DFT results

Nb3Co2Cu in P-3m1, +2% uniaxial strain along [11-20] / MACE-MPA-0 (machine-learned potential) (remark: without LO-TO splitting) / top zone-centre optical mode 248 cm-1